Simulation summary

crystal; system; theory; remark; ΔE_mix vs. isostructural 2D InS and 2D InTe [meV atom⁻¹]
In4TeS3; sheet; PBEsol; doubtful: it includes the strain energy of another functional's geometry; 6.981